Simulation summary

PBEsol on HSE06 geometries gives Cr incorporated on the Zn sublattice (Cr$_{Zn}$) in B4 zinc oxide (charge +2, spin 1, about C3v symmetry, nucleus: Cr with 4 O at 1.78 to 1.79 Å, part of the defect and with the most spin) a net spin on the atom (in its Voronoi cell) of 1.782 electrons.
transition-state theory on rev-vdW-DF2//r2SCAN+rVV10 predicts that the reaction MoCl5 → MoCl4* + Cl* at a full inhibitor layer of pyridine (bound by pyridine → C5H4N* + ½ H2; 4.5 per nm²) on pristine TiN(100) (1.78 nm² supercell, gas pressure 10 Pa) (remark: not checked against measurements; each molecule is taken to wait as the bound ion; from a constrained structure, not a true saddle; its electronic state is in doubt; the adsorbed precursor is ionized, so this holds only at about one per cell; the top may be a constrained point on the way into the layer; with estimated vibrations) has a Arrhenius activation energy of the reaction from the adsorbed state (400 °C) of 0.74 eV, a log10 of the rate constant of the reaction from the adsorbed state in s⁻¹ (400 °C) of 5.8 and a log10 of the forward rate per site in s⁻¹, ignoring the reverse reaction (400 °C) of 4.1.
CCSD(T)//ωB97X-D3(BJ) predicts that the gas-phase electron-impact dissociative ionization e + IrCl4 → IrCl3⁺ + Cl + 2e (remark: not checked against measurements; a ground state's spin is unsure) has a thermochemical threshold energy at 0 K of 11.59 eV.
LAK ΔSCF on r2SCAN geometries gives a Ga atom (neighbours O at 1.83, 1.88 and 1.96 Å; H at 1.52 Å; nearest metal In at 3.08 Å; 1.52 Å from the defect) at an O vacancy holding two H (charge 0; as two H on metals; the missing O was bonded to 2 In and 1 Ga; nearest metals Ga at 1.8 Å, In at 2.3 Å, Zn at 2.8 Å, In at 2.9 Å and Zn at 3.5 Å) in amorphous InGaZnO$_4$ cooled from the melt at 270 K/ps (remark: not checked against measurements; a learned potential made the glass; includes a lasting rearrangement of the glass) a core-level Ga 2p binding-energy shift (relative to its element's mean in the defect-free film) of -0.13 eV.